| crystal | functional | advance of the dopant front during drive-in [nm] | electrical sheet resistance [Ω/sq] | abruptness at the junction [nm/decade] | surface concentration of electrically active dopant [10¹⁹ cm⁻³] |
|---|---|---|---|---|---|
| 20 nm of Si with 1×10²¹ cm⁻³ As on 1×10¹⁷ cm⁻³ Ga, after 0.05 s at 1250 °C | PBEsol | 8.11 | 253 | 0.650 | 22.7 |